First-principles data

We ran HSE06 on hexagonal YAlO3 [P63/mmc] and found that its calculated minimum direct band gap is 5.70 eV.
When aluminum rhodium fluoride (AlRhF6) [P21/c] is calculated with HSE06, the calculated minimum direct band gap is 3.59 eV.
When Ba3(CN2)2Te [Pnnm] is calculated with HSE06, the calculated minimum direct band gap is 3.14 eV, the calculated energy gap including spin-orbit interaction is 3.05 eV, the crystal density is 4.22 g/cm3 and the formation energy with respect to competing phases is 47 meV atom⁻¹.
When TlBa6Bi5Cl30 [P-1] is calculated with HSEsol, the calculated minimum direct band gap is 3.26 eV, the calculated energy gap including spin-orbit interaction is 2.93 eV, the crystal density is 3.88 g/cm3 and the formation energy with respect to competing phases is 66 meV atom⁻¹.
We ran HSE06 on IrSiP [Pmn21] and found that its calculated minimum direct band gap is 1.09 eV and its calculated energy gap including spin-orbit interaction is 0.36 eV.
When ordered In0.5Ga0.5As [I-42d] is calculated with HSE06, the calculated minimum direct band gap is 0.78 eV and the calculated energy gap including spin-orbit interaction is 0.66 eV. As measured, In0.5Ga0.5As (alloy, F-43m) has a band gap of 0.72 eV (polycrystal, 300 K, direct, n = 5e16 to 2.5e18 cm-3, photoconductivity) and a band gap of 0.75 eV.
When barium aluminum hafnium oxide (BaAl2HfO6) [P-1] is calculated with HSE06, the calculated minimum direct band gap is 6.53 eV.
When titanium tungsten oxide (Ti9W2O24) [P21] is calculated with r2SCAN+U, the calculated minimum direct band gap is 2.58 eV.